According to r2SCAN+rVV10, the (31-1) surface plane of ordered SrSe0.25S0.75 (space group C2/m, monoclinic) has a surface energy σ of 0.55 J m-2.
At the r2SCAN+rVV10 level, the (101) surface of CsMgAlF6 (space group Imma) shows a surface energy σ of 0.74 J m-2.
At the r2SCAN meta-GGA level, the (110) surface of Gd2Ni2Zn (space group P4/mbm) shows a surface energy σ of 1.28 J m-2.
At the r2SCAN+rVV10 level, the (101) surface plane of Y4Ni3Bi8 (space group P-42m, tetragonal) (nonmagnetic calculation) shows a surface energy σ of 0.99 J m-2.